First-principles data

the reaction cyclo[CH(SiH3)CHCHCHCH]* → cyclo[CH(SiH2)CHCHCHCH]* + H* on Si/Ti-terminated C54-TiSi2(131) (axes a < b < c) was studied in harmonic transition-state theory on rev-vdW-DF2 (remark: this method missed its lab check on barriers; an adsorbate has partly split), where its log10 of the site-normalized backward rate constant in s⁻¹ at unit coverages, 300 °C equals 11.9.

the reaction MoCl* → Mo* + Cl* on Si-terminated tetragonal MoSi2(112) precovered with 7.3 Si per nm² (lateral cell area: 1.24 nm²) was studied in harmonic transition-state theory on r2SCAN+rVV10//rev-vdW-DF2 (remark: the same calculation in rev-vdW-DF2 missed its lab check on clean surfaces' barriers; the surface itself rearranges; the layer rearranges into a lower form than its reference; the saddle has no imaginary mode on a rigid slab; the layer rearranges into a higher form than its reference, and a lower one may exist; the search may have missed a lower arrangement of the layer; the products may have a lower form, or attract), where its log10 of the site-normalized backward rate constant in s⁻¹ at unit coverages, 300 °C equals 10.0.

Within harmonic transition-state theory on rev-vdW-DF2, the reaction Ru(PhEt)(chd)* → Ru(cyclo[CH2CHCHCHCHCH])(PhEt)* + H* on Ru(10-15) (PhEt: ethylbenzene, chd: 1,3-cyclohexadiene) (remark: this method missed its lab check on barriers) is found to have a log10 of the site-normalized backward rate constant in s⁻¹ at unit coverages, 300 °C of 6.2 and a log10 of the reactive sticking coefficient at 300 °C of 0.0.

Within harmonic transition-state theory on rev-vdW-DF2, scission of surface-bound CH3OH into surface-bound CH3 and OH on Mo(110) predosed with F to 10.7 atoms/nm² (lateral cell area: 1.12 nm²) (remark: this method missed its lab check on clean surfaces' barriers; the layer has a lower arrangement that the search missed; counts from the reactant's rearranged layer; the top may be too high, as its layer is in a higher form than the reactant's) is found to have a log10 of the site-normalized backward rate constant in s⁻¹ at unit coverages, 300 °C of -8.2.

Within harmonic transition-state theory on optB88-vdW//rev-vdW-DF2, the reaction RhO(EtCp)* → RhO* + (EtCp)* on Rh(211) (remark: the same calculation in rev-vdW-DF2 missed its lab check on barriers; the saddle has no imaginary mode on a rigid slab; the barrier may be far too high, as the path may not begin at the reactant's lowest pose) is found to have a log10 of the site-normalized backward rate constant in s⁻¹ at unit coverages, 300 °C of 9.5.